With r²SCAN on r²SCAN+rVV10 geometries, we obtain for a freestanding (001)-oriented ZrO2 thin film 6 cation layers thick, cut from the ferroelectric orthorhombic Pca2_1 phase (polar axis along c, 1×2 supercell (53 Å²) with 2 OH⁻ adsorbed on the positive surface and 2 H⁺ on the negative surface, 2 Sm substituting for Zr and 1 oxygen vacancy, dopants in the outermost cation layer of the negative polar surface) (remark: not checked against measurements) an energy of solution of Sm from cubic bixbyite Sm2O3, releasing monoclinic ZrO2 of -0.434 eV per Sm.